Computed values

PET-OMat-S (machine-learned potential) gives Zr<sub>2</sub>Ni<sub>3</sub>Ir (space group R-3m) (remark: doubtful: the cell and its end members may not have kept one structure) an energy relative to the composition-weighted average of ZrNi<sub>2</sub> and ZrIr<sub>2</sub> in their Fd-3m forms of -76.37 meV atom⁻¹.